Relaxed structures from a DFT study of an ordered monolayer of the thiol C6HF5S (R-SH → RS* + H*, R = pentafluorophenyl, H* on a surface anion) on bare GaN(10-10)

They can include metastable forms, forms that only their symmetry keeps from distorting, and reference structures, such as a clean host or a free molecule. Many lattices were held, and may come from another functional. Learned potentials proposed many of the starting structures, and made any amorphous part.

A slab (12 C, 10 F, 24 Ga, 2 H, 24 N and 2 S atoms), relaxed in rev-vdW-DF2 with the first 24 atoms held:
74
Lattice="-8.053 1.5158 0 -0.3234 -6.0632 0 0 0 36" pbc="T T F"
N -2.652 -5.104 1
N -7.912 -2.072 1
N -5.12 -0.557 1
Ga -7.057 -3.647 1.248
Ga -4.265 -2.131 1.248
Ga -1.473 -0.616 1.248
Ga -1.551 -3.802 1.797
Ga -6.812 -0.77 1.797
Ga -4.02 0.746 1.797
N -5.271 -3.609 1.881
N -2.479 -2.093 1.881
N -7.74 0.939 1.881
N -1.259 -4.341 3.729
N -6.519 -1.309 3.729
N -3.727 0.207 3.729
Ga -0.334 -6.043 3.779
Ga -5.595 -3.012 3.779
Ga -2.803 -1.496 3.779
Ga -2.953 -4.549 4.622
N -6.677 -4.348 4.649
N -3.885 -2.832 4.649
Ga -8.214 -1.517 4.622
N -1.093 -1.316 4.649
Ga -5.422 -0.001 4.622
N -2.67 -5.096 6.497
Ga -6.98 -3.789 6.505
Ga -4.188 -2.273 6.522
N -7.906 -2.071 6.481
Ga -1.403 -0.741 6.504
N -5.118 -0.553 6.518
Ga -1.564 -3.764 7.375
N -5.299 -3.591 7.438
N -2.483 -2.043 7.435
Ga -6.817 -0.776 7.437
N -7.744 0.944 7.424
Ga -4.357 -5.3 7.463
Ga -8.367 -4.541 9.243
N -1.235 -4.358 9.189
Ga -5.538 -3.018 9.316
Ga -2.838 -1.519 9.323
N -6.534 -1.324 9.322
N -3.72 0.217 9.378
Ga -2.955 -4.405 10.121
N -6.668 -4.371 10.186
Ga -0.2 -3.047 10.193
N -3.885 -2.815 10.165
N -1.07 -1.32 10.166
Ga -5.424 -0.03 10.314
H -6.869 -4.044 11.144
H -1.226 -1.016 11.138
S -1.153 -4.369 11.987
S -5.57 -1.104 12.347
F -4.597 -4.375 12.627
F -2.159 -1.613 12.994
C -1.367 -3.778 13.629
C -5.227 -4.834 13.745
C -5.568 0.001 13.711
C -1.818 -2.498 13.963
F -0.563 -5.87 14.426
C -1.078 -4.645 14.69
C -5.162 -4.053 14.893
F -4.519 -2.866 14.87
C -6.153 -0.4 14.921
F -6.829 -1.575 14.975
C -1.987 -2.104 15.287
F -2.523 -0.898 15.572
C -1.24 -4.276 16.02
C -5.75 -4.487 16.078
C -6.088 0.351 16.089
C -1.702 -2.994 16.321
F -0.915 -5.129 17.01
F -5.687 -3.721 17.184
F -6.689 -0.09 17.212
F -1.89 -2.625 17.597

A slab (12 C, 10 F, 24 Ga, 2 H, 24 N and 2 S atoms), relaxed in rev-vdW-DF2 with the first 24 atoms held:
74
Lattice="-8.053 1.5158 0 -0.3234 -6.0632 0 0 0 36" pbc="T T F"
N -2.652 -5.104 1
N -7.912 -2.072 1
N -5.12 -0.557 1
Ga -7.057 -3.647 1.248
Ga -4.265 -2.131 1.248
Ga -1.473 -0.616 1.248
Ga -1.551 -3.802 1.797
Ga -6.812 -0.77 1.797
Ga -4.02 0.746 1.797
N -5.271 -3.609 1.881
N -2.479 -2.093 1.881
N -7.74 0.939 1.881
N -1.259 -4.341 3.729
N -6.519 -1.309 3.729
N -3.727 0.207 3.729
Ga -0.334 -6.043 3.779
Ga -5.595 -3.012 3.779
Ga -2.803 -1.496 3.779
Ga -2.953 -4.549 4.622
N -6.677 -4.348 4.649
N -3.885 -2.832 4.649
Ga -8.214 -1.517 4.622
N -1.093 -1.316 4.649
Ga -5.422 -0.001 4.622
N -2.665 -5.103 6.5
Ga -6.982 -3.783 6.506
Ga -4.19 -2.268 6.512
N -7.911 -2.068 6.48
Ga -1.4 -0.753 6.516
N -5.117 -0.55 6.512
Ga -1.563 -3.776 7.395
N -5.28 -3.594 7.446
N -2.508 -2.062 7.439
Ga -6.827 -0.755 7.413
N -7.738 0.963 7.416
Ga -4.021 0.752 7.463
N -1.238 -4.36 9.213
Ga -5.586 -3.012 9.273
Ga -2.741 -1.494 9.333
N -6.528 -1.323 9.276
Ga -0.037 -0.034 9.284
N -3.721 0.21 9.388
Ga -0.244 -2.952 10.138
Ga -2.88 -4.536 10.243
N -6.67 -4.34 10.175
N -3.867 -2.862 10.176
N -1.084 -1.309 10.183
Ga -5.458 0.002 10.243
H -6.874 -4.045 11.143
H -4.056 -2.542 11.139
S -1.379 -4.609 12.07
S -5.988 -1.132 12.165
F -4.194 -3.818 13.032
F -3.31 -0.832 13.491
C -1.9 -4.058 13.65
C -5.639 -0.377 13.711
C -3.216 -3.73 13.979
F -7.925 0.215 14.05
C -4.356 -0.437 14.264
F -7.724 -2.806 14.451
C -6.666 0.101 14.533
C -0.965 -3.994 14.694
C -3.588 -3.343 15.261
F -4.885 -3.06 15.537
C -4.113 -0.127 15.596
C -6.444 0.437 15.866
C -1.308 -3.598 15.981
F -2.866 -0.237 16.11
C -2.632 -3.267 16.271
C -5.166 0.301 16.407
F -7.453 0.904 16.628
F -0.37 -3.534 16.946
F -2.988 -2.898 17.513
F -4.93 0.639 17.686

A slab (12 C, 10 F, 24 Ga, 2 H, 24 N and 2 S atoms), relaxed in rev-vdW-DF2 with the first 24 atoms held:
74
Lattice="8.3763 4.5474 0 -2.4687 4.5474 0 0 0 36" pbc="T T F"
N 0.464 2.475 1
N 3.256 3.991 1
N 6.048 5.507 1
Ga 1.319 0.9 1.248
Ga 4.111 2.416 1.248
Ga 6.903 3.932 1.248
Ga -1.228 2.262 1.797
Ga 1.564 3.777 1.797
Ga 4.356 5.293 1.797
N -2.155 3.97 1.881
N 0.637 5.486 1.881
N 3.429 7.002 1.881
N -0.935 1.723 3.729
N 1.857 3.239 3.729
N 4.649 4.754 3.729
Ga -0.011 0.02 3.779
Ga 2.781 1.536 3.779
Ga 5.573 3.052 3.779
Ga 0.163 3.03 4.622
Ga 2.955 4.546 4.622
N -0.769 4.747 4.649
Ga 5.747 6.062 4.622
N 2.023 6.263 4.649
N 4.815 7.778 4.649
Ga 1.388 0.763 6.504
Ga 4.193 2.278 6.516
N 0.448 2.469 6.481
Ga 6.973 3.794 6.517
N 3.271 4 6.489
N 6.046 5.515 6.521
Ga -1.227 2.278 7.443
Ga 1.556 3.79 7.372
N 0.614 5.495 7.406
N 3.424 7.035 7.444
N -2.167 3.994 7.457
Ga 4.343 5.311 7.457
N 1.861 3.204 9.188
N -0.911 1.734 9.335
Ga 5.521 2.998 9.33
Ga 8.368 4.559 9.29
Ga 0.378 6.078 9.276
N 4.639 4.74 9.353
Ga 2.846 4.597 10.14
Ga 0.223 3.059 10.218
N -0.762 4.728 10.189
N 2.011 6.25 10.178
N 4.812 7.76 10.179
Ga 5.74 6.064 10.255
H -0.888 5.059 11.158
H 4.621 8.06 11.15
S 1.811 3.13 12.052
S 6.561 5.511 12.313
F 1.947 5.988 13.168
F -1.948 3.731 13.397
C 1.232 3.761 13.595
C 5.559 6.09 13.634
F 4.662 3.927 13.982
C 1.357 5.095 13.991
C 5.672 7.402 14.101
F 0.625 1.564 14.214
C 4.803 5.2 14.406
C 0.692 2.872 14.53
C 0.917 5.517 15.243
C 5.071 7.811 15.288
F 3.518 2.252 15.631
C 4.226 5.578 15.616
F 7.645 4.526 15.743
C 0.237 3.277 15.78
C 4.35 6.894 16.048
C 0.34 4.617 16.132
F 3.55 4.702 16.385
F -0.293 2.397 16.654
F 3.77 7.288 17.195
F -0.092 5.043 17.331

A slab (6 C, 5 F, 16 Ga, 1 H, 16 N and 1 S atoms), relaxed in rev-vdW-DF2 with the first 16 atoms held:
45
Lattice="5.5842 3.0316 0 -2.4687 4.5474 0 0 0 36" pbc="T T F"
N 0.464 2.475 1
N 3.256 3.991 1
Ga 1.319 0.9 1.248
Ga 4.111 2.416 1.248
Ga -1.228 2.262 1.797
Ga 1.564 3.777 1.797
N -2.155 3.97 1.881
N 0.637 5.486 1.881
N -0.935 1.723 3.729
N 1.857 3.239 3.729
Ga -0.011 0.02 3.779
Ga 2.781 1.536 3.779
Ga 0.163 3.03 4.622
Ga 2.955 4.546 4.622
N -0.769 4.747 4.649
N 2.023 6.263 4.649
Ga 1.394 0.758 6.522
Ga 4.187 2.279 6.508
N 0.46 2.479 6.507
N 3.258 3.993 6.485
Ga 1.569 3.807 7.409
Ga 4.331 5.303 7.418
N 0.634 5.518 7.428
N 3.404 7.02 7.44
Ga 2.758 1.502 9.307
N 1.89 3.243 9.281
Ga -2.429 4.562 9.326
N 4.634 4.724 9.306
Ga 0.101 3.151 9.951
N -0.764 4.758 10.173
N 2.031 6.236 10.187
Ga 2.958 4.532 10.285
H 1.833 6.538 11.155
F 0.584 2.881 12.094
S 3.421 3.886 12.48
C 0.681 3.97 12.954
F -1.695 4.16 12.955
C 1.958 4.397 13.324
C -0.495 4.522 13.438
C 2.002 5.292 14.406
C -0.409 5.475 14.452
F 0.939 1.49 14.945
F 3.184 5.658 14.943
C 0.841 5.832 14.958
F 3.389 2.188 15.955

A slab (6 C, 5 F, 16 Ga, 1 H, 16 N and 1 S atoms), relaxed in rev-vdW-DF2 with the first 16 atoms held:
45
Lattice="5.5842 3.0316 0 -2.4687 4.5474 0 0 0 36" pbc="T T F"
N 0.464 2.475 1
N 3.256 3.991 1
Ga 1.319 0.9 1.248
Ga 4.111 2.416 1.248
Ga -1.228 2.262 1.797
Ga 1.564 3.777 1.797
N -2.155 3.97 1.881
N 0.637 5.486 1.881
N -0.935 1.723 3.729
N 1.857 3.239 3.729
Ga -0.011 0.02 3.779
Ga 2.781 1.536 3.779
Ga 0.163 3.03 4.622
Ga 2.955 4.546 4.622
N -0.769 4.747 4.649
N 2.023 6.263 4.649
Ga 1.392 0.757 6.519
Ga 4.192 2.282 6.509
N 0.45 2.472 6.502
N 3.263 3.997 6.491
Ga 1.56 3.798 7.388
Ga 4.334 5.307 7.439
N 0.637 5.514 7.417
N 3.406 7.025 7.452
N 1.878 3.225 9.236
Ga -2.42 4.57 9.342
N 4.637 4.733 9.35
Ga 0.296 6.042 9.288
Ga 0.126 3.156 10.013
N -0.748 4.762 10.187
N 2.033 6.248 10.179
Ga 2.921 4.523 10.257
H 1.842 6.545 11.15
S 2.584 3.503 12.312
F -1.318 2.989 12.484
C 2.42 4.854 13.429
C 3.244 5.984 13.383
F 0.684 0.621 14.059
C 3.047 7.091 14.202
C 1.429 4.839 14.42
F 0.643 3.749 14.564
C 4.499 2.51 15.155
C 1.23 5.921 15.276
F 4.279 3.581 15.944
F 0.257 5.886 16.207

A slab (6 C, 5 F, 16 Ga, 1 H, 16 N and 1 S atoms), relaxed in rev-vdW-DF2 with the first 16 atoms held:
45
Lattice="5.5842 3.0316 0 -2.4687 4.5474 0 0 0 36" pbc="T T F"
N 0.464 2.475 1
N 3.256 3.991 1
Ga 1.319 0.9 1.248
Ga 4.111 2.416 1.248
Ga -1.228 2.262 1.797
Ga 1.564 3.777 1.797
N -2.155 3.97 1.881
N 0.637 5.486 1.881
N -0.935 1.723 3.729
N 1.857 3.239 3.729
Ga -0.011 0.02 3.779
Ga 2.781 1.536 3.779
Ga 0.163 3.03 4.622
Ga 2.955 4.546 4.622
N -0.769 4.747 4.649
N 2.023 6.263 4.649
Ga 1.404 0.763 6.516
Ga 4.177 2.276 6.513
N 0.484 2.487 6.499
N 3.233 3.984 6.495
Ga 4.346 5.308 7.365
N 3.413 7.016 7.405
Ga 1.555 3.798 7.468
N 0.628 5.519 7.464
N 4.656 4.727 9.181
Ga -2.412 4.568 9.269
N 1.862 3.229 9.418
Ga 0.269 6.023 9.355
Ga 0.047 3.076 10.155
Ga 3.006 4.595 10.185
N -0.789 4.734 10.219
N 2.034 6.263 10.156
H 1.898 6.557 11.132
S 4.521 4.682 12.095
F 1.687 5.59 13.044
C 4.046 5.774 13.393
C 2.736 6.119 13.733
F 0.774 2.997 13.898
C -0.515 3.326 14.155
C 2.449 7.035 14.741
F 3.642 2.848 14.992
C -0.775 4.23 15.179
C -2.095 4.581 15.467
F 0.236 4.759 15.895
F 0.105 0.935 16.432

A slab (12 C, 10 F, 40 Ga, 2 H, 40 N and 2 S atoms), relaxed in rev-vdW-DF2 with the first 40 atoms held:
106
Lattice="-2.1454 10.6106 0 -8.053 1.5158 0 0 0 36" pbc="T T F"
N -2.328 0.959 1
N -7.589 3.991 1
N -4.797 5.507 1
N -2.005 7.022 1
N -7.266 10.054 1
Ga -6.734 2.416 1.248
Ga -3.942 3.932 1.248
Ga -1.15 5.448 1.248
Ga -6.411 8.479 1.248
Ga -3.619 9.995 1.248
Ga -1.228 2.262 1.797
Ga -6.489 5.293 1.797
Ga -3.697 6.809 1.797
Ga -8.957 9.841 1.797
Ga -6.165 11.357 1.797
N -4.948 2.455 1.881
N -2.155 3.97 1.881
N -7.416 7.002 1.881
N -4.624 8.518 1.881
N -9.885 11.549 1.881
N -0.935 1.723 3.729
N -6.196 4.754 3.729
N -3.404 6.27 3.729
N -8.665 9.302 3.729
N -5.873 10.818 3.729
Ga -0.011 0.02 3.779
Ga -5.272 3.052 3.779
Ga -2.48 4.567 3.779
Ga -7.74 7.599 3.779
Ga -4.948 9.115 3.779
Ga -2.63 1.514 4.622
N -6.354 1.715 4.649
N -3.561 3.231 4.649
Ga -7.89 4.546 4.622
Ga -5.098 6.062 4.622
N -8.822 6.263 4.649
Ga -2.306 7.578 4.622
N -6.03 7.778 4.649
N -3.238 9.294 4.649
Ga -7.567 10.609 4.622
N -2.325 0.96 6.492
Ga -6.66 2.278 6.523
Ga -3.864 3.792 6.512
N -7.594 3.999 6.513
Ga -1.071 5.298 6.522
N -4.802 5.504 6.487
N -2.007 7.018 6.491
Ga -6.341 8.347 6.51
Ga -3.539 9.852 6.522
N -7.268 10.065 6.497
Ga -4.018 0.78 7.407
Ga -1.246 2.264 7.434
N -4.954 2.492 7.44
N -2.174 3.982 7.441
Ga -6.488 5.318 7.42
Ga -3.719 6.824 7.393
N -7.421 7.032 7.442
N -4.651 8.535 7.43
Ga -8.981 9.871 7.386
N -9.902 11.583 7.44
N -3.401 6.239 9.249
N -0.953 1.704 9.335
Ga -5.301 3.015 9.325
Ga -2.43 4.551 9.32
N -6.173 4.762 9.317
Ga -7.763 7.548 9.324
Ga -4.904 9.12 9.309
N -8.657 9.27 9.291
N -5.856 10.813 9.27
Ga -8.046 1.515 9.389
Ga -7.638 10.746 9.939
Ga -7.96 4.671 10.002
Ga -2.393 7.69 9.976
N -6.354 1.73 10.211
N -3.556 3.207 10.187
Ga -5.064 6.073 10.238
N -8.832 6.275 10.216
N -6.024 7.768 10.18
N -3.243 9.288 10.177
Ga -2.639 1.481 10.303
H -3.734 3.512 11.157
H -6.161 8.077 11.153
F -7.291 10.094 12.101
S -4.281 5.71 12.366
S -2.431 0.781 12.478
F -7.201 4.935 12.561
C -7.311 11.222 12.929
C -3.983 1.319 13.139
F -9.646 10.851 13.139
C -6.896 6.104 13.209
C -5.566 6.539 13.243
C -8.548 11.567 13.446
F -1.147 4.866 13.734
C -7.93 6.805 13.819
C -4.107 2.429 13.991
C -5.294 7.693 13.992
F -4.034 8.158 14.084
C -6.489 2.083 14.263
F -3.022 3.157 14.31
C -5.333 2.813 14.535
C -7.629 7.96 14.545
C -6.308 8.393 14.646
F -7.671 2.468 14.772
F -8.615 8.651 15.148
F -5.411 3.902 15.328
F -6.022 9.503 15.358

A slab (12 C, 10 F, 40 Ga, 2 H, 40 N and 2 S atoms), relaxed in rev-vdW-DF2 with the first 40 atoms held:
106
Lattice="-13.6372 -1.5158 0 -0.3234 -6.0632 0 0 0 36" pbc="T T F"
N -5.444 -6.62 1
N -13.497 -5.104 1
N -2.652 -5.104 1
N -10.705 -3.588 1
N -7.912 -2.072 1
Ga -12.642 -6.679 1.248
Ga -9.85 -5.163 1.248
Ga -7.057 -3.647 1.248
Ga -4.265 -2.131 1.248
Ga -1.473 -0.616 1.248
Ga -4.343 -5.317 1.797
Ga -12.396 -3.802 1.797
Ga -1.551 -3.802 1.797
Ga -9.604 -2.286 1.797
Ga -6.812 -0.77 1.797
N -10.855 -6.64 1.881
N -8.063 -5.125 1.881
N -5.271 -3.609 1.881
N -13.324 -2.093 1.881
N -2.479 -2.093 1.881
N -4.051 -5.856 3.729
N -12.104 -4.341 3.729
N -1.259 -4.341 3.729
N -9.312 -2.825 3.729
N -6.519 -1.309 3.729
Ga -11.179 -6.043 3.779
Ga -0.334 -6.043 3.779
Ga -8.387 -4.527 3.779
Ga -5.595 -3.012 3.779
Ga -2.803 -1.496 3.779
N -12.261 -7.38 4.649
Ga -5.745 -6.065 4.622
N -9.469 -5.864 4.649
Ga -2.953 -4.549 4.622
N -6.677 -4.348 4.649
Ga -11.006 -3.033 4.622
Ga -0.161 -3.033 4.622
N -3.885 -2.832 4.649
Ga -8.214 -1.517 4.622
N -1.093 -1.316 4.649
Ga -12.569 -6.808 6.509
N -5.443 -6.61 6.497
Ga -9.769 -5.311 6.525
N -13.508 -5.094 6.499
N -2.647 -5.108 6.493
Ga -6.982 -3.789 6.524
N -10.704 -3.595 6.487
Ga -4.19 -2.263 6.513
N -7.92 -2.072 6.499
Ga -1.392 -0.764 6.522
Ga -7.156 -6.802 7.387
N -10.882 -6.627 7.435
Ga -4.341 -5.287 7.407
N -8.077 -5.093 7.442
Ga -12.397 -3.776 7.402
Ga -1.574 -3.789 7.417
N -5.273 -3.573 7.439
Ga -9.629 -2.281 7.414
N -13.325 -2.057 7.438
N -2.501 -2.073 7.445
Ga -11.137 -6.05 9.317
N -4.034 -5.858 9.278
N -12.089 -4.352 9.266
N -1.264 -4.366 9.31
Ga -5.615 -3.061 9.324
N -9.327 -2.847 9.289
Ga -2.76 -1.493 9.328
N -6.508 -1.337 9.3
Ga -0.017 -0.019 9.321
Ga -8.368 -4.544 9.389
Ga -5.814 -5.929 9.958
Ga -0.224 -2.901 9.957
Ga -8.304 -1.396 9.97
N -9.476 -5.86 10.185
N -6.674 -4.332 10.218
N -3.875 -2.843 10.187
N -11.922 -1.338 10.197
N -1.086 -1.31 10.187
Ga -2.949 -4.568 10.28
Ga -11 -3.067 10.277
H -12.403 -7.097 11.171
H -4.026 -2.536 11.159
F -5.43 -6.514 12.251
S -2.698 -5.237 12.436
S -10.718 -3.899 12.358
C -5.41 -5.333 12.987
C -4.22 -4.609 13.084
F -13.577 -4.092 13.32
C -11.634 -2.7 13.289
F -7.731 -5.665 13.351
F -9.78 -1.201 13.368
C -6.624 -4.92 13.514
C -12.944 -2.959 13.718
C -11.046 -1.507 13.735
C -4.314 -3.387 13.768
F -3.224 -2.602 13.902
C -6.676 -3.703 14.194
C -5.516 -2.937 14.314
C -12.043 -6.682 14.571
C -13.631 -2.092 14.565
F -7.832 -3.268 14.722
C -13.342 -6.974 14.983
F -11.443 -5.555 15.011
F -5.565 -1.756 14.967
F -1.237 -0.868 14.996
F -0.365 -4.605 15.788

A slab (12 C, 10 F, 40 Ga, 2 H, 40 N and 2 S atoms), relaxed in rev-vdW-DF2 with the first 40 atoms held:
106
Lattice="-2.1454 10.6106 0 -8.053 1.5158 0 0 0 36" pbc="T T F"
N -2.328 0.959 1
N -7.589 3.991 1
N -4.797 5.507 1
N -2.005 7.022 1
N -7.266 10.054 1
Ga -6.734 2.416 1.248
Ga -3.942 3.932 1.248
Ga -1.15 5.448 1.248
Ga -6.411 8.479 1.248
Ga -3.619 9.995 1.248
Ga -1.228 2.262 1.797
Ga -6.489 5.293 1.797
Ga -3.697 6.809 1.797
Ga -8.957 9.841 1.797
Ga -6.165 11.357 1.797
N -4.948 2.455 1.881
N -2.155 3.97 1.881
N -7.416 7.002 1.881
N -4.624 8.518 1.881
N -9.885 11.549 1.881
N -0.935 1.723 3.729
N -6.196 4.754 3.729
N -3.404 6.27 3.729
N -8.665 9.302 3.729
N -5.873 10.818 3.729
Ga -0.011 0.02 3.779
Ga -5.272 3.052 3.779
Ga -2.48 4.567 3.779
Ga -7.74 7.599 3.779
Ga -4.948 9.115 3.779
Ga -2.63 1.514 4.622
N -6.354 1.715 4.649
N -3.561 3.231 4.649
Ga -7.89 4.546 4.622
Ga -5.098 6.062 4.622
N -8.822 6.263 4.649
Ga -2.306 7.578 4.622
N -6.03 7.778 4.649
N -3.238 9.294 4.649
Ga -7.567 10.609 4.622
N -2.332 0.957 6.489
Ga -6.654 2.269 6.526
Ga -3.876 3.796 6.507
N -7.577 3.995 6.506
N -4.811 5.507 6.483
Ga -9.117 6.819 6.519
N -1.995 7.024 6.48
Ga -6.342 8.339 6.526
Ga -3.542 9.856 6.513
N -7.277 10.062 6.521
Ga -4.021 0.774 7.422
Ga -1.237 2.269 7.394
N -2.174 3.972 7.405
Ga -6.494 5.334 7.433
Ga -3.71 6.839 7.361
N -4.632 8.556 7.43
Ga -8.982 9.838 7.44
N -4.954 2.489 7.45
N -7.437 7.037 7.453
N -9.905 11.559 7.451
N -3.393 6.241 9.158
Ga -8.008 1.524 9.331
N -0.923 1.698 9.267
Ga -5.302 3.015 9.336
Ga -2.433 4.558 9.26
Ga -4.996 9.061 9.316
N -5.852 10.817 9.307
N -6.164 4.754 9.356
Ga -7.709 7.56 9.414
N -8.699 9.266 9.385
Ga -7.968 4.675 9.998
Ga -7.633 10.727 10.015
Ga -5.082 6.185 10.142
Ga -2.602 1.521 10.229
N -6.356 1.724 10.223
N -3.549 3.218 10.161
N -8.858 6.262 10.197
Ga -2.398 7.517 10.194
N -6.024 7.788 10.216
N -3.235 9.264 10.195
H -3.673 3.54 11.133
H -3.426 9.555 11.167
S -3.518 6.224 12.102
S -1.945 1.106 12.386
F -6.989 10.789 12.458
F -6.443 5.882 12.638
C -4.618 1.368 13.117
C -4.532 7.223 13.138
C -3.314 1.87 13.192
C -5.901 6.959 13.272
F -6.948 1.501 13.577
C -5.71 2.008 13.689
F -2.699 8.59 13.765
C -3.139 3.048 13.935
C -4.018 8.303 13.857
C -6.735 7.756 14.045
F -1.913 3.592 14.062
F -8.056 7.5 14.121
C -5.503 3.186 14.409
C -4.213 3.697 14.542
C -6.192 8.837 14.741
C -4.827 9.106 14.655
F -6.544 3.82 14.979
F -4.016 4.829 15.249
F -4.305 10.148 15.335
F -6.99 9.631 15.485
